formula & symmetry & theory & result \\
\hline
Ba3 Hf2 La1 O9 & No. 164 & r2SCAN & ⟨V_Bader⟩(Ba) 24.3 Å^3; ⟨V_Bader⟩(La) 17.1 Å^3; ⟨V_Bader⟩(Hf) 9.8 Å^3; ⟨V_Bader⟩(O) 14.9 Å^3 \\
LaRh4In & F-43m & r2SCAN & interband contribution to ε2 at 0.5 eV 103; interband contribution to ε2 at 0.75 eV 65; interband contribution to ε2 at 1 eV 44; interband contribution to ε2 at 1.25 eV 39; interband contribution to ε2 at 1.5 eV 33; interband contribution to ε2 at 2 eV 26 \\
Al2 Ga2 Nd1 & No. 139 & r2SCAN & intraband plasma frequency 5.47 eV; root mean square (RMS) electron velocity on the Fermi surface 7.38 ×10⁵ m/s; ρ0λ product 13.1 ×10⁻¹⁶ Ω m²; minimum plasma frequency 4.91 eV; plasma frequency along the direction where it is highest 6.45 eV; resistivity scaling figure of merit ρλ for the best axis 9.83 ×10⁻¹⁶ Ω m² \\
Ba8 Hf3 O24 Sb4 & No. 139 & r2SCAN & ΔE(VB1–VB2) 0.04 eV \\
Ir1 Mn1 Ru1 Ti1 & No. 216 & r2SCAN & intraband plasma frequency 3.84 eV; root mean square (RMS) electron velocity on the Fermi surface 2.98 ×10⁵ m/s; ρ0λ product 11.6 ×10⁻¹⁶ Ω m² \\
Al5 Pd1 Pt1 Sr1 & No. 44 & r2SCAN & ε1 at 633 nm -3.4; imaginary part of the dielectric function at 633 nm 16 \\
Cu4 Ga3 Ni1 Y2 & No. 115 & r2SCAN & n(Y 4d) per atom summed over filled states 2.1; mean energy of the filled yttrium 4d states measured from the Fermi level -2.41 eV; n(Ni 3d) per atom summed over filled states 8.9; mean energy of the filled nickel 3d states measured from the Fermi level -1.46 eV; n(Cu 3d) per atom summed over filled states 9.7; mean energy of the filled copper 3d states measured from the Fermi level -3.40 eV \\
Ba2 Ir1 Ni1 Si2 & No. 115 & r2SCAN+rVV10 & Ni quadrupolar coupling constant CQ (absolute value) 6.91 MHz; max. NQR freq. (Ni) 3.46 MHz; EFG Vzz (Si) 1.56 ×10²¹ V/m²; η of the EFG at Si 0.47 \\
TlBa2(OH)7 & C2/c & r2SCAN & average electron effective mass 0.54 m0 \\
Ce1 Cu2 F8 Rb1 & No. 97 & r2SCAN+U & n(Cu 3d) per atom summed over filled states 9.2; occupied Cu 3d band centre relative to the VBM -3.20 eV; n(F 2p) per atom summed over filled states 5.6; occupied F 2p band centre relative to the VBM -5.19 eV \\
Al1 Pt2 Sn1 Sr1 & No. 129 & r2SCAN & interband contribution to ε2 at 0.5 eV 70; interband contribution to ε2 at 0.75 eV 54; interband contribution to ε2 at 1 eV 33; interband contribution to ε2 at 1.25 eV 19; interband contribution to ε2 at 1.5 eV 15; interband contribution to ε2 at 2 eV 8.3 \\
Ca2 Ce1 N4 Zr1 & No. 10 & r2SCAN & valence-band hole effective mass at an angle of 2° to a 0.41 m0; hole effective mass along b 0.75 m0; hole effective mass at 2° from the normal to the ab plane 1.7 m0 \\